{"compound": "RhNi₃Ta₂", "space_group": "R3̄m", "method": "vdW-DF-C09", "computed energy band gap [eV]": 0.0}
{"compound": "SnHgPb₂Te₄", "space_group": "R3m", "method": "PET-MAD-S 1.6 (machine-learned potential)", "lowest zone-center optical phonon frequency (negative if imaginary) [1/cm]": 32.55}
{"compound": "PbSnGe₄S₂Te₄", "space_group": "Cm", "system": "+3% biaxial strain in the (001) plane", "method": "r²SCAN", "lowest zone-center optical phonon frequency (negative if imaginary) [1/cm]": 34.77}
{"compound": "AlGa₂N₃", "space_group": "P3m1", "system": "+1% uniaxial strain along [0001]", "method": "r²SCAN", "⟨ε⊥⟩ [%]": -0.160}